B19 MoIr (space group Pmma) (-3% axial strain in the [001] direction) was studied in r²SCAN+SOC, where its calculated band gap equals 0.00 eV. Experimentally, unstrained MoIr (Pmma) has a band gap of 0 eV (a metal, no gap). Within r2SCAN, cubic zirconium mononitride (+2.4% axial strain in the [001] direction) is found to have a resistivity from phonons at 300 K (in the basal plane) of 14.51 μΩ cm, a resistivity from phonons at 300 K (along c) of 19.89 μΩ cm, an electron-phonon coupling constant λ of 0.909 and an electrons' mean free path at 300 K of 4.368 nm. Measurements on unstrained ZrN (Fm-3m) find an electron–phonon coupling constant of 0.67. Measurements on unstrained ZrN (NaCl type, Fm-3m) find a resistivity of 14 μΩ cm. Measurements on unstrained ZrN (rock-salt, Fm-3m) find a resistivity of 13.6 μΩ cm (bulk, approximate).